Simulation summary

crystal	symmetry	system	theory	remark	IP [eV]	measured
CuSbS2(001)	C2/c, no. 15	10.6 Å thick film	MS-B86bl	-	4.67	CuSbS2 (Pnma): ionisation energy 4.98 eV (thermally treated, after in vacuo surface cleaning, residual Na and oxide, XPS)
CaP4(010)	P21/c, no. 14	10.3 Å thick film	HSE06	-	4.86	-
Ag2CdGeSe3Te(010)	Cm, no. 8	4.2 Å thick film	GAM	-	5.43	-
PdPbF6(11-20)	R-3m, no. 166	11.0 Å thick film	r2SCAN	-	8.72	-
RbKCaH4	I4mm	(100) surface, 11.0 Å film	r2SCAN	-	4.15	-
Ge8S3Se3Te2	Cm	sheet, 2 layers	r²SCAN+rVV10	doubtful	4.56	-
Al5PAsSb3(11-20)	R3m, no. 160	6.3 Å thick film	r2SCAN	-	5.30	-
Hf2CN4(10-11)	P-3m1, no. 164	11.3 Å thick film	r2SCAN	-	5.74	-
Pb5S2I6	C2/m, no. 12	nanosheet, 3 layers thick	r²SCAN+rVV10	-	6.06	-
Ca2Ge3O8(110)	C2/m, no. 12	5.1 Å thick film	r2SCAN	-	7.24	-
LiCaAs	-	(001)-cut slab, around 8 angstroms thick, outermost calcium swapped out for barium	HSE06	-	1.91	-
Ba3Ni2O6(101)	I4/mmm, no. 139	7.6 Å thick film	r2SCAN	-	4.38	-
CdI2-type CaI2	P-3m1, no. 164	nanosheet, 2 layers thick	MGGAC	-	7.47	-
InGaNAs(11-20)	R3m, no. 160	9.3 Å thick film	HSE06	-	4.92	-
AcGaF6(11-20)	R-3m, no. 166	3.6 Å thick film	PBEsol	-	8.89	-
Sb2OS2(100)	Cmc21, no. 36	7.7 Å thick film	rVV10	doubtful: the cells may differ in a second way, such as a distortion that only some of them made, so their differences needn't come from the stated change	5.29	-
SrAuSbTe3(010)	P21/m, no. 11	8.8 Å thick film	HSE06	-	4.95	-
HfZr3S8	P2/m, no. 10	nanosheet, 1-layer	rVV10	-	6.58	-
Pb3CdSSe3(010)	Cm, no. 8	6.3 Å thick film	HSE06	-	4.98	-
CoCrO4(110)	Cmcm, no. 63	4.5 Å thick film	r²SCAN+rVV10	-	7.29	-
CsFeGaF6(11-20)	P312, no. 149	5.4 Å thick film	LDA	-	3.18	-
PtSSe	P-3m1, no. 164	nanosheet, 2 layers thick	HSE06+D3(BJ)	doubtful: this k-mesh is coarse for a metal	6.53	-
HfSn2Se6	-	sheet	PBEsol	-	6.05	-
EuZnSbF(100)	P4/nmm, no. 129	8.5 Å thick film	HSE06	-	3.40	-
In4S3Se3(100)	C2, no. 5	4.9 Å thick film	r2SCAN	-	6.25	-
ScCuSe2(11-20)	P3m1, no. 156	3.9 Å thick film	HSE06	-	5.91	-
Ga2BN2P(100)	Imm2, no. 44	9.6 Å thick film	HISS	-	6.21	-
Rb2RuCl4Br2(100)	I4/mmm, no. 139	3.6 Å thick film	r2SCAN	-	6.02	-
In3Ga3S2Te4	Cm	sheet, 1 layer	LDA	-	5.34	-
VPO5	-	neutral vanadium-on-P antisite in a sheet, periodic cell with 28 atoms	HSE06	-	8.82	-
NaGaO2	Pna21	(010) surface, 10.8 Å film	PBEsol+D3	-	5.63	-
ThOHCl	R-3m	sheet, 2 layers	TM	-	7.79	-